Task: estimate the RPBE//r2SCAN+rVV10 result for the reaction O-Si(SiCl3)Cl2* + tBuOH → O-Si(SiCl3)Cl(OtBu)* + HCl (co-reactant's ligand exchange; following O-H* + Si2Cl6 → O-Si(SiCl3)Cl2* + HCl; the grafted Si is bonded to one O of the surface; SiCl3 = trichlorosilyl) on α-cristobalite SiO2(101) at a hydroxyl coverage of 4.9 nm⁻² (one OH per silanol Si) (periodic cell with a 1.63 nm² cross section) (remark: r2SCAN+rVV10 missed its lab check on barriers; a higher saddle may lie on the way).
Answer: activation energy from the adsorbed state 0.85 eV, transition-state energy relative to the separated reactants 0.90 eV, Ea,rev (from adsorbed products) 0.83 eV and overall energy barrier including desorption (largest rise from any state to a subsequent one) 0.90 eV

Task: estimate the rev-vdW-DF2//r2SCAN+rVV10 result for the reaction BCl2* → BCl* + Cl* (decomposition of an adsorbed fragment; the group's Cl moves to a surface Ge atom that is three or more bonds from its site, and its B atom bonds to a surface Ge atom that is bonded to its site) at neighbouring atoms of two dimers in one row (Ge-BCl2 and Ge-Cl) on (001)-(2×1) surface of Ge, clean away from the reaction site (2.56 nm² slab cell) (remark: r2SCAN+rVV10 missed its lab check on barriers).
Answer: activation energy barrier (Ea) 0.90 eV

Task: estimate the ωB97M-V//r2SCAN+rVV10 result for the etch step (*Si)2(*SiH)Si(OH) + HBr(g) → (*Si)2(*SiH)SiBr + H2O(g) (HBr replacing OH) on (2×1)-reconstructed Si(100) with OH/H-capped dimers (one of each per dimer), every OH on the same side of the row (lateral cell area of 1.18 nm²) (remark: r2SCAN+rVV10 missed its lab check on barriers; a higher saddle may lie on the way; the saddle covers only a later part of the step; the surface is metastable, as it has a lower form).
Answer: activation energy from the adsorbed state 0.46 eV

Task: estimate the rev-vdW-DF2//r2SCAN+rVV10 result for the reaction In(CH3)3(g) → In(CH3)2* + CH3* (dissociative adsorption; In(CH3)2 goes to the P atom and CH3 to the In atom) at two bonded surface atoms (bare In and bare P) on bare InP (110) surface (periodic cell with a 1.47 nm² cross section) (remark: r2SCAN+rVV10 missed its lab check on barriers; a barrierless path may exist; a lower path may exist; other bonds change too).
Answer: forward activation energy Ea (from the initial state) 0.55 eV, transition-state energy relative to the separated reactants -0.69 eV and Ea,rev 0.62 eV

Task: estimate the rev-vdW-DF2//r2SCAN+rVV10 result for the reaction N-WCl4* + N2H4 → N-WCl3(NHNH2)* + HCl (co-reactant's ligand exchange; following N-H* + WCl5 → N-WCl4* + HCl; the grafted W is bonded to one N of the surface; one surface proton has also moved) on β-Si3N4(0001) with 6.0 NH2 and 6.0 NH per nm² (1.50 nm² cell) (remark: r2SCAN+rVV10 missed its lab check on barriers; a lower path may exist).
Answer: activation energy from the adsorbed state 1.14 eV, transition-state energy relative to the separated reactants 0.16 eV, backward barrier from an intermediate 0.93 eV and overall energy barrier including desorption (largest rise from any state to a later one) 1.54 eV